First-principles data

Li3AlF6 [R-3] by PBEsol, of the electrons alone, at long wavelengths -> refr. index 1.425, birefringence 0.009 [experimental value: Li3AlF6 (Pna21): refractive index = 1.3714]
monoclinic V2MoO8 [Cm] by r²SCAN, of the electrons alone, at long wavelengths -> refr. index 2.291, birefringence 0.594